Simulation summary

r²SCAN gives a Cd-for-Zn substitution (Cd$_{\mathrm{Zn}}$) in rhombohedral ZnReF$_6$ (space group R$\bar{3}$, rhombohedral) (1 in 4) a ΔE$_{sub}$ of 0.50 eV.
PET-OMat-S (machine-learned potential) gives NiCu2Sn2Sb2 (space group Cm) a volume of 20.4 Å^3/atom.
MEAM (force field) gives rhombohedral Pt$_2$Cu (space group R$\bar{3}$m, rhombohedral) a volume of 14.3 Å^3/atom.
HSE03 predicts that orthorhombic SrCa$_2$Te$_3$(010) surface (space group Immm, orthorhombic) (6.4 Å film) has a calculated minimum direct band gap of 2.651 eV.
LAK predicts that an Al-for-Ge substitution (Al$_{\mathrm{Ge}}$) (site 2 of 3) in monoclinic LaPtGe$_3$ (space group P2/m, monoclinic) (16.7% Al) has an electronic DOS in a window of about ±0.4 eV centered on the Fermi energy of 0.352 states/eV per atom.
LDA gives the (10-11) surface of Ni2AuIn4 (space group R-3m) (3.6 Å film) (remark: doubtful) an electronic DOS in a window of about ±0.2 eV centered on the Fermi energy of 0.477 states/eV per atom.
PBEsol gives a neutral native Br interstitial (Br$_{\mathrm{i}}$) in cubic Cs$_2$NaAsBr$_6$ (space group Fm$\bar{3}$m, cubic) (30-atom cell) a net spin magnetization integrated over the cell of 1 Bohr magnetons and a maximum local spin moment of 0.425 Bohr magnetons.
HSE06 predicts that a neutral Sn-site vacancy (V$_{\mathrm{Sn}}$) in monoclinic Rb$_2$ThSnS$_4$ (space group P2/m, monoclinic) (32-atom cell, from the pure elements) (remark: doubtful: it includes the strain energy of another functional's geometry) has a formation enthalpy of 1.70 eV.
PBEsol predicts that a C-for-N substitution (C$_{\mathrm{N}}$) in trigonal PNO (space group P3$_2$, trigonal) (16.7% C) has a net spin magnetization integrated over the cell of 1 Bohr magnetons and a maximum local spin moment of 0.390 Bohr magnetons.
PBEsol predicts that HfNb2CN2 (space group I4mm) has a formation energy from the elements of -1.25 eV/atom.
r²SCAN predicts that a neutral O vacancy (2-fold site) in Sr3Ta2O8 (space group R-3m) (52-atom cell) has a mean radial displacement of the defect's first coordination shell (positive outward) of 0.044 Å and a maximum atomic displacement in the host lattice of 0.481 Å.
r²SCAN predicts that the neutral H interstitial (H$_{\mathrm{i}}$) in rhombohedral ordered AlAs$_{0.5}$Sb$_{0.5}$ (space group R$\bar{3}$m, rhombohedral) (28-atom cell, from the pure elements) has a formation enthalpy of 0.86 eV.
mTASK gives monoclinic Ir$_2$Co$_5$(001) surface (space group C2/m, monoclinic) (11.2 Å film) a work function of 4.04 eV.
r²SCAN gives cubic MnRuNiAl(110) surface (space group F$\bar{4}$3m, cubic) (8.2 Å film) a γ$_{surf}$ of 2.26 J/m2.
WC predicts that orthorhombic MoPt$_2$Ge$_3$(010) surface (space group Pmc2$_1$, orthorhombic) (9.3 Å film) has an electronic DOS in a window of about ±0.2 eV centered on the Fermi energy of 0.605 states/eV per atom.
HSE06 predicts that Ru substituting for Fe (site 1 of 3) in FeGa (space group R-3m) (1 in 13) has a ΔE$_{sub}$ of -0.58 eV.